Simulation summary

monoclinic zirconia, Ge atom occupying a Zr lattice site next to an Y atom occupying a Zr lattice site, charge state 0, total spin 1/2, approximate point group C1 / r2SCAN on HSE06 geometries (remark: a lower, rearranged state exists) / total spin population on the Ge atoms -0.01 electrons / total spin population on the O atoms 1.03 electrons / total spin population on the Y atoms 0.01 electrons / total spin population on the Zr atoms -0.03 electrons
α-quartz germanium dioxide in #152, Y atom occupying a Ge lattice site next to a H interstitial defect, charge state +1, total spin 1/2, approximate point group C1 / PBEsol on HSE06 geometries (remark: a lower, rearranged state exists) / total spin population on the Ge atoms -0.01 electrons / total spin population on the H atoms 0.00 electrons / total spin population on the O atoms 1.01 electrons / total spin population on the Y atoms 0.00 electrons